Relaxed structures from a DFT study of H2O adsorbed on Al-terminated Ni2Al3(10-11)

They can include metastable forms and reference structures, such as a clean host or a free molecule. Learned potentials proposed many of the starting structures, and made any amorphous part.

A slab (Al60H2Ni30O), relaxed in rev-vdW-DF2 with the first 50 atoms held:
93
Lattice="11.7163 0 0 -5.5533 10.3166 0 0 0 25" pbc="T T F"
Al 5.361 1.13 6
Al 1.908 3.193 6
Al -1.546 5.256 6
Al 6.716 7.32 6
Al 3.262 9.383 6
Al 2.685 0.572 6.107
Al 8.154 1.882 6.054
Al -0.769 2.635 6.107
Al 4.7 3.946 6.054
Al 7.493 4.698 6.107
Al 1.246 6.009 6.054
Al 4.039 6.762 6.107
Al -2.208 8.072 6.054
Al 0.585 8.825 6.107
Al 6.055 10.136 6.054
Ni 9.837 0.777 7.418
Ni 6.383 2.841 7.418
Ni 2.929 4.904 7.418
Ni -0.524 6.967 7.418
Ni -3.978 9.031 7.418
Ni 7.162 0.221 7.528
Ni 3.708 2.284 7.528
Ni 0.254 4.348 7.528
Ni -3.2 6.411 7.528
Ni 5.063 8.474 7.528
Al 2.598 0.427 8.839
Al -0.856 2.49 8.839
Al 7.407 4.553 8.839
Al 3.953 6.617 8.839
Al 0.499 8.68 8.839
Al 5.391 1.179 8.892
Al 8.184 1.932 8.946
Al 1.937 3.243 8.892
Al 4.73 3.995 8.946
Al -1.517 5.306 8.892
Al 1.276 6.059 8.946
Al 6.746 7.369 8.892
Al -2.178 8.122 8.946
Al 3.292 9.433 8.892
Al 6.085 10.185 8.946
Ni 7.074 0.074 10.257
Ni 3.62 2.138 10.257
Ni 0.166 4.201 10.257
Ni -3.287 6.264 10.257
Ni 4.975 8.328 10.257
Ni 0.945 1.582 10.366
Ni 9.207 3.645 10.366
Ni 5.753 5.708 10.366
Ni 2.299 7.771 10.366
Ni -1.155 9.835 10.366
Al 4.655 3.86 11.643
Al 1.19 5.928 11.638
Al -2.253 7.984 11.64
Al 6 10.055 11.644
Al 2.612 0.446 11.711
Al 8.098 1.788 11.668
Al -0.846 2.507 11.71
Al 7.413 4.566 11.704
Al 3.963 6.638 11.708
Al 0.515 8.71 11.726
Al 5.41 1.227 11.76
Al 1.963 3.287 11.764
Al -1.5 5.335 11.792
Al 6.772 7.412 11.767
Al 3.324 9.471 11.764
Ni 0.847 1.399 13.189
Ni 9.096 3.459 13.184
Ni 5.638 5.535 13.19
Ni 2.181 7.585 13.195
Ni -1.265 9.641 13.2
Ni 9.864 0.876 13.277
Ni 6.453 2.912 13.283
Ni 2.992 4.987 13.267
Ni -0.482 7.039 13.281
Ni -3.936 9.121 13.272
Al 5.388 1.087 14.448
Al 4.556 3.662 14.413
Al 7.534 4.799 14.438
Al 1.079 5.707 14.403
Al -2.393 7.778 14.409
Al 5.87 9.878 14.415
Al 2.743 0.64 14.465
Al -0.697 2.717 14.452
Al 1.926 3.164 14.466
Al -1.565 5.217 14.521
Al 4.071 6.849 14.461
Al 6.68 7.321 14.468
Al 0.607 8.861 14.497
Al 3.208 9.389 14.456
Al 8.034 1.694 14.562
O 8.332 2.113 16.536
H 8.987 2.854 16.588
H 8.727 1.351 17.009

A slab (Al60H2Ni30O), relaxed in rev-vdW-DF2 with the first 50 atoms held:
93
Lattice="11.7163 0 0 -5.5533 10.3166 0 0 0 25" pbc="T T F"
Al 5.361 1.13 6
Al 1.908 3.193 6
Al -1.546 5.256 6
Al 6.716 7.32 6
Al 3.262 9.383 6
Al 2.685 0.572 6.107
Al 8.154 1.882 6.054
Al -0.769 2.635 6.107
Al 4.7 3.946 6.054
Al 7.493 4.698 6.107
Al 1.246 6.009 6.054
Al 4.039 6.762 6.107
Al -2.208 8.072 6.054
Al 0.585 8.825 6.107
Al 6.055 10.136 6.054
Ni 9.837 0.777 7.418
Ni 6.383 2.841 7.418
Ni 2.929 4.904 7.418
Ni -0.524 6.967 7.418
Ni -3.978 9.031 7.418
Ni 7.162 0.221 7.528
Ni 3.708 2.284 7.528
Ni 0.254 4.348 7.528
Ni -3.2 6.411 7.528
Ni 5.063 8.474 7.528
Al 2.598 0.427 8.839
Al -0.856 2.49 8.839
Al 7.407 4.553 8.839
Al 3.953 6.617 8.839
Al 0.499 8.68 8.839
Al 5.391 1.179 8.892
Al 8.184 1.932 8.946
Al 1.937 3.243 8.892
Al 4.73 3.995 8.946
Al -1.517 5.306 8.892
Al 1.276 6.059 8.946
Al 6.746 7.369 8.892
Al -2.178 8.122 8.946
Al 3.292 9.433 8.892
Al 6.085 10.185 8.946
Ni 7.074 0.074 10.257
Ni 3.62 2.138 10.257
Ni 0.166 4.201 10.257
Ni -3.287 6.264 10.257
Ni 4.975 8.328 10.257
Ni 0.945 1.582 10.366
Ni 9.207 3.645 10.366
Ni 5.753 5.708 10.366
Ni 2.299 7.771 10.366
Ni -1.155 9.835 10.366
Al 8.099 1.802 11.644
Al 1.201 5.923 11.643
Al -2.264 7.992 11.637
Al 6.009 10.047 11.64
Al 2.615 0.456 11.726
Al -0.842 2.509 11.711
Al 4.645 3.851 11.667
Al 7.417 4.571 11.712
Al 3.959 6.629 11.704
Al 0.509 8.701 11.708
Al 5.423 1.218 11.764
Al 1.956 3.29 11.76
Al -1.491 5.35 11.764
Al 6.763 7.399 11.791
Al 3.318 9.475 11.767
Ni 0.834 1.388 13.2
Ni 9.109 3.462 13.189
Ni 5.642 5.522 13.185
Ni 2.184 7.598 13.19
Ni -1.273 9.648 13.195
Ni 9.879 0.868 13.272
Ni 6.41 2.938 13.277
Ni 2.999 4.976 13.283
Ni -0.462 7.05 13.266
Ni -3.935 9.102 13.281
Al 7.97 1.625 14.415
Al 1.933 3.151 14.447
Al 1.102 5.725 14.413
Al 4.08 6.861 14.438
Al -2.374 7.771 14.403
Al 5.87 9.841 14.409
Al 2.707 0.608 14.496
Al 5.309 1.135 14.455
Al -0.712 2.703 14.464
Al 7.564 4.778 14.455
Al -1.529 5.228 14.466
Al 6.699 7.28 14.519
Al 0.617 8.911 14.461
Al 3.226 9.383 14.469
Al 4.579 3.757 14.561
O 4.87 4.165 16.538
H 5.546 4.885 16.6
H 5.237 3.389 17.012

A slab (Al60H2Ni30O), relaxed in rev-vdW-DF2 with the first 50 atoms held:
93
Lattice="11.7163 0 0 -5.5533 10.3166 0 0 0 25" pbc="T T F"
Al 5.361 1.13 6
Al 1.908 3.193 6
Al -1.546 5.256 6
Al 6.716 7.32 6
Al 3.262 9.383 6
Al 2.685 0.572 6.107
Al 8.154 1.882 6.054
Al -0.769 2.635 6.107
Al 4.7 3.946 6.054
Al 7.493 4.698 6.107
Al 1.246 6.009 6.054
Al 4.039 6.762 6.107
Al -2.208 8.072 6.054
Al 0.585 8.825 6.107
Al 6.055 10.136 6.054
Ni 9.837 0.777 7.418
Ni 6.383 2.841 7.418
Ni 2.929 4.904 7.418
Ni -0.524 6.967 7.418
Ni -3.978 9.031 7.418
Ni 7.162 0.221 7.528
Ni 3.708 2.284 7.528
Ni 0.254 4.348 7.528
Ni -3.2 6.411 7.528
Ni 5.063 8.474 7.528
Al 2.598 0.427 8.839
Al -0.856 2.49 8.839
Al 7.407 4.553 8.839
Al 3.953 6.617 8.839
Al 0.499 8.68 8.839
Al 5.391 1.179 8.892
Al 8.184 1.932 8.946
Al 1.937 3.243 8.892
Al 4.73 3.995 8.946
Al -1.517 5.306 8.892
Al 1.276 6.059 8.946
Al 6.746 7.369 8.892
Al -2.178 8.122 8.946
Al 3.292 9.433 8.892
Al 6.085 10.185 8.946
Ni 7.074 0.074 10.257
Ni 3.62 2.138 10.257
Ni 0.166 4.201 10.257
Ni -3.287 6.264 10.257
Ni 4.975 8.328 10.257
Ni 0.945 1.582 10.366
Ni 9.207 3.645 10.366
Ni 5.753 5.708 10.366
Ni 2.299 7.771 10.366
Ni -1.155 9.835 10.366
Al 4.656 3.859 11.644
Al 1.191 5.927 11.64
Al -2.252 7.984 11.638
Al 6.001 10.055 11.643
Al 2.611 0.446 11.708
Al 8.097 1.789 11.667
Al -0.849 2.502 11.704
Al 7.418 4.572 11.714
Al 3.962 6.638 11.711
Al 0.517 8.709 11.726
Al 5.41 1.226 11.764
Al 1.962 3.286 11.767
Al -1.499 5.335 11.79
Al 6.772 7.413 11.764
Al 3.324 9.472 11.76
Ni 0.846 1.398 13.191
Ni 9.096 3.458 13.187
Ni 5.639 5.535 13.189
Ni 2.181 7.582 13.2
Ni -1.264 9.643 13.194
Ni 9.868 0.872 13.282
Ni 6.456 2.91 13.276
Ni 2.989 4.984 13.273
Ni -0.482 7.039 13.28
Ni -3.936 9.124 13.266
Al -0.701 2.72 14.437
Al 4.561 3.662 14.415
Al 1.072 5.705 14.409
Al -2.392 7.786 14.404
Al 3.212 9.386 14.448
Al 5.872 9.871 14.412
Al 2.745 0.639 14.461
Al 5.39 1.085 14.454
Al 1.925 3.161 14.469
Al 7.527 4.794 14.463
Al -1.577 5.225 14.517
Al 4.073 6.845 14.464
Al 6.686 7.319 14.465
Al 0.606 8.863 14.497
Al 8.046 1.686 14.56
O 8.254 2.127 16.541
H 8.506 3.081 16.613
H 7.404 2.018 17.016
